formula, symmetry, system, functional, average biaxial true stress at 24% equibiaxial strain [GPa]
InP (indium phosphide), F-43m, "under equibiaxial tensile strain in the (111) plane, relaxed along the normal", RPBE, 8.99